{"formula": "hydroxylated (0001) surface of α-quartz SiO2 with 9.7 geminal silanol groups nm⁻²", "case": "etch step (*O)2SiF(OH) + HF(g) + HF(g) → (*O)SiF2(OH) + *OH + HF(g) (HF breaking the Si-O back bond, with a second HF as the proton's relay), A = 1.44 nm² per surface cell", "xc": "HSE06-D3(BJ)//r2SCAN+rVV10", "remark": "not checked against measurements", "co-adsorption energy of both molecules before reaction (negative if bound) [eV]": -1.09, "reaction energy from the separated reactants to the separated products [eV]": 0.03, "reaction energy ΔE = E(separated products) − E(separated reactants), best site found [eV]": -0.22, "energy of reaction from the isolated reactants to the adsorbed products, without desorption [eV]": -0.48}
{"formula": "Si(100)-(2×1), with one H on each dimer atom", "case": "etch step (*Si)2(*SiH)GeF + HF(g) + H2O(g) → (*Si)(*SiH)GeF2 + *SiH + H2O(g) (HF breaking the Ge-Si back bond, with H2O as the proton's relay; Ge in place of the reacting Si atom), 1.18 nm² cell", "xc": "ωB97M-V//r2SCAN+rVV10", "remark": "not checked against measurements", "co-adsorption energy of both molecules before reaction (negative if bound) [eV]": -1.00, "reaction energy from the separated reactants to the separated products [eV]": -0.04, "energy of reaction from the isolated reactants to the adsorbed products, without desorption [eV]": -0.53, "E_des of the gaseous product [eV]": 0.49}
{"formula": "β-Si3N4(0001) with 6.0 NH2 and 6.0 NH per nm²", "case": "etch step (*N)SiF3 + HF(g) + NH3(g) → *NH + NH3(g) + SiF4(g) (HF breaking the last Si-N back bond, with NH3 as the proton's relay; once the site has reacted with 2 HF; the site also has a dative bond), 1.50 nm² cell", "xc": "ωB97M-V//r2SCAN+rVV10 with a CCSD(T) cluster correction", "remark": "not checked against measurements; the reference surface relaxed to a lower form", "co-adsorption energy of both molecules before reaction (negative if bound) [eV]": -1.09, "reaction energy from the separated reactants to the separated products [eV]": -0.63, "energy of reaction from the isolated reactants to the adsorbed products, without desorption [eV]": -1.83, "total desorption energy of both gaseous products [eV]": 1.20}